ordered Mo0.5W1.5OsTe4 (No. 1); DFT-PBEsol; formation energy referenced to the P-1 phases of Mo2OsTe4 and W2OsTe4: -1.158 meV/atom
MoWOsTe4 (P-1); CAM-B3LYP (remark: doubtful: it includes the strain energy of another functional's geometry); formation energy referenced to the P-1 phases of Mo2OsTe4 and W2OsTe4: -5.075 meV/atom
ordered Mo1.5W0.5OsTe4 (No. 1); r2SCAN+rVV10 (remark: doubtful: it includes the strain energy of another functional's geometry); formation energy referenced to the P-1 phases of Mo2OsTe4 and W2OsTe4: -1.391 meV/atom